Sr6Cr9O2S22 (R-3), at T = 600 K
functional: r2SCAN
frequency below which heat is carried (50%): 36 cm-1
frequency below which heat is carried (90%): 117 cm-1